Simulation summary

Q: What does HSE06 give for CoPdPt<sub>2</sub>Ni<sub>4</sub>Ge<sub>2</sub>Si<sub>2</sub> in #107?
A: The bulk elastic modulus is 211 GPa.

Task: estimate the PET-OMat-S (machine-learned potential) result for Ta<sub>2</sub>CrMn<sub>2</sub>V in #12.
Answer: bulk elastic modulus 213 GPa

Task: estimate the PBEsol result for CoPd<sub>2</sub>Ni<sub>3</sub>As<sub>3</sub> in #38.
Answer: bulk elastic modulus 187 GPa

Task: estimate the PET-OMat-S (machine-learned potential) result for Ta<sub>2</sub>Zr<sub>2</sub>MoP<sub>5</sub> in #187.
Answer: bulk elastic modulus 159 GPa

Task: estimate the PBEsol result for MgZr<sub>2</sub>Al in #123.
Answer: bulk elastic modulus 90 GPa

Task: estimate the rVV10 result for Pb<sub>2</sub>ZnO<sub>2</sub>Br<sub>2</sub> in #12.
Answer: bulk elastic modulus 43 GPa

Q: What does HSE06 give for ScCuTe<sub>2</sub> in #113?
A: The bulk elastic modulus is 54 GPa.

Task: estimate the PBEsol result for CdPbSnS<sub>3</sub> in #31.
Answer: bulk elastic modulus 46 GPa

Task: estimate the PBEsol result for Li2B2STe2Se in C2.
Answer: bulk elastic modulus 50 GPa

Q: What does PBEsol give for ZnMoN<sub>2</sub> in #194?
A: The bulk elastic modulus is 276 GPa.

Q: What does HSE06 give for RuCuZn2 in Fm-3m?
A: The bulk elastic modulus is 157 GPa.

Task: estimate the MACE-MPA-0 (machine-learned potential) result for FeCo<sub>4</sub>Al<sub>3</sub> in #123.
Answer: bulk elastic modulus 188 GPa